First-principles data

formula  system  theory  remark  result
amorphous SiO2 with 4.1 OH per 100 Å² of surface  reaction O-[C6H15Si]* + MoO2Cl2 → O-MoOCl2(O[C6H15Si])* at a full inhibitor layer of butyl(dimethylamino)dimethylsilane (bound by SiMe2(nBu)(NMe2) + H* → SiC6H15* + C2H7N; 2.1 per nm²), 1.45 nm² periodic slab model  r2SCAN+rVV10  one patch of a glass that a learned potential made; the slab has a lower form  Bader charge of the reacting Si atom at the transition state 2.94 e; Bader charge of the reacting Mo atom at the transition state 2.59 e
amorphous Si3N4 with 4.3 NH2 and 4.3 NH per nm²  reaction [C5H7O2]* + MoOF4 → F* + [C5H7O2]MoOF3 at a full inhibitor layer of acetylacetone (enol) (bound by Hacac + NH2* → C5H7O2* + NH3; 3.4 per nm²), 1.16 nm² cell  r2SCAN+rVV10  one patch of a glass that a learned potential made; the slab has a lower form  Bader charge of the reacting Si atom at the transition state 3.14 e; Bader charge of the reacting O atom at the transition state -1.29 e; Bader charge of the reacting Mo atom at the transition state 2.94 e; Bader charge of the reacting F atom at the transition state -0.71 e